Formula	Space group	Theory	Remark	Lowest zone-center optical phonon frequency (negative if imaginary) [cm⁻¹]
Co8N	#225	PBEsol	-	119.1
Rb2MgHF3	#71	PBEsol	-	77.98
TiTa2NbC4	#119	PBEsol	-	153.7
ZnAl3	#12	PET-OMat-S (machine-learned potential)	-	79.22
Rh3Cu7	C2/m	PET-OMat-S (machine-learned potential)	-	72.30
Pt4PdAu	#123	PET-MAD-S 1.6 (machine-learned potential)	-	38.02
Co3Ga4	#166	PBEsol	-	104.6
RhSbO4	P21/c	PBEsol	-	118.8
BaRuRhP2	#119	PET-MAD-S 1.6 (machine-learned potential)	-	71.63
CaLaRh4In2	P-6m2	PBEsol	-	48.02
Hf3CSb	#63	MACE-MPA-0 (machine-learned potential)	-	73.05
Hf5TiN5	#12	PET-OMAD-S (machine-learned potential)	-	118.8
LuLaO2	#166	PBEsol	-	109.7
Ti5Ru	#123	SevenNet-0 (machine-learned potential)	doubtful: it relaxed to a cell whose proportions differ from the given one's by over 8%	61.23
YAgSnTe3	#11	PBEsol	-	16.60
YNbSn	#129	PBEsol	-	82.96
TaNiAl2	#123	PBEsol	-	128.8
Zr3TaS8	R-3m	rVV10	-	53.84
Y5Bi4S	#87	PET-OMat-S (machine-learned potential)	-	-25.51
ScIrCoIn	#216	PET-OMat-S (machine-learned potential)	-	145.3
InGaAl3Sb5	#160	MACE-MPA-0 (machine-learned potential)	-	31.30
NiIn3	#136	PBEsol	-	23.29
CsLiI2	#129	PBEsol	-	20.23
ZrTiPdIn	#99	PBEsol	-	94.05
PtSn2Nb2S10	#8	rVV10	-	-94.50
MnFeS2	#115	rVV10	doubtful	177.9
MgCuSb	P63mc	PET-OMat-S (machine-learned potential)	-	63.66
Li2TlCl3	#71	PBEsol	-	41.26
Hf2Co3Al	#194	PBEsol	-	51.50
Sc3RuPt2	#123	PET-OMAD-S (machine-learned potential)	-	74.67
Ca5MgS6	#12	PBEsol	-	146.9
NbCrGaC	#186	PBEsol	-	91.93